Simulation summary

With HSE06 ΔSCF on r²SCAN+rVV10 geometries, we obtain for a C atom (in a molecule with no bond to the surface; bonded to 2 O and C) of intact adsorbed CF3COOH on a-SiO$_2$ (4.1 Si-CH$_3$/nm²) (adsorbed at an areal density of 0.69/nm²) (remark: its lab check passed, but had no case like this; one small patch, and a learned potential made the glass; less sure, as electrons probably drifted into a level that the hole pulls down) a C 1s binding energy (referenced to the vacuum level of the adsorbate-free surface, calibrated to one measured line) of 295.03 eV.
Calculations on a C atom (bonded to 2 C and S, and to Ru of the surface) of intact adsorbed PhSH on clean Ru(0001) (adsorbed at an areal density of 0.99/nm²) with r²SCAN ΔSCF on r²SCAN+rVV10 geometries (remark: its lab check passed, but had no case like this; at best metastable, as a reacted form is lower) yield a C 1s binding energy (referenced to the Fermi level, calibrated to one measured line) of 285.01 eV.